Simulation summary

formula & space group & functional & elastic stiffness coefficient c$_{13}$ [GPa] & elastic stiffness coefficient c$_{33}$ [GPa] & elastic stiffness coefficient c$_{44}$ [GPa] & Poisson's ratio (Voigt–Reuss–Hill average) & empirical Vickers hardness estimate [GPa] & longitudinal wave speed c$_{L}$ in a polycrystal [km s⁻¹] \\
\hline
B$_{2}$NP & P-4m2, No. 115 & LDA & 124.0 & 524.0 & 258.1 & 0.148 & 33.58 & 12.83 \\